Compound & Space group & System & Functional & Remark & Result \\
\hline
CoRhMnGe & F-43m, #216 & Zn_Rh defect, 1 in 8 & r²SCAN & - & substitutional energy 1.9 eV \\
AlBiB2O6 & C2, #5 & - & SCAN+rVV10 & - & theoretical maximum bandgap in the neighbourhood of the Fermi energy 4.440 eV; theoretical HOMO-LUMO gap 4.440 eV \\
Au2InSn & Pmmn & (100) surface, 6.4 Å film & r²SCAN & - & work function φ 4.3 eV \\
La2AsSb & P63/mmc, #194 & (11-20) surface, 6.6 Å film & HISS & - & theoretical E_g (direct) 0.533 eV \\
Ba2NiPd3P8 & P-4m2 & - & OFR2 & doubtful: it includes the strain energy of another functional's geometry & formation energy -0.7 eV atom⁻¹ \\
Au3Ca2Sr & P4/mmm, #123 & (101) surface, 10.3 Å film & HSE06 & - & work function φ 3.0 eV \\
CdSr2TeO6 & C2/m, #12 & (010) surface, 8.6 Å film & r2SCAN+D4 & - & conduction band minimum below the vacuum level 4.4 eV \\
MnPt4CoNi3 & Imm2 & - & r²SCAN & - & formation energy -0.2 eV atom⁻¹ \\